First-principles data

| Compound | System | Functional | Remark | Log10 of the uptake rate on Mo(110) over that on Ta2O5 (250 °C) | Log10 of the uptake rate on Mo(110) over that on Ta2O5 (400 °C) | Log10 of the uptake rate on Mo(110) over that on Ta2O5 (550 °C) |
|---|---|---|---|---|---|---|
| clean (110) surface of molybdenum in comparison with amorphous Ta2O5 bearing 4.7 OH per square nanometer | initial uptake of MoCl5 after the inhibitor 3-hexyne (100 Pa; a layer with a one-molecule gap in each cell wherever it stays), precursor supplied at 10 Pa | transition-state theory on optB88-vdW//r2SCAN+rVV10 (no better than guessing on published processes) | r2SCAN+rVV10 missed its lab check on sticking probabilities; first steps on ideal surfaces, not a film's selectivity; one patch of a glass that a learned potential made; the slab has a lower form; this approach missed its lab check on selectivity; uptake on Mo(110) may be too high; uptake on Ta2O5 may be too high | 0.0 | 0.0 | 0.0 |